{"formula": "FrInBi2", "sg": "C2/c", "xc": "HSE06 hybrid DFT", "calculated band gap with spin-orbit coupling [eV]": 0.00}
{"formula": "SbTeSe₃", "sg": "P2₁/m", "xc": "HSE06 hybrid DFT", "calculated band gap with spin-orbit coupling [eV]": 0.00}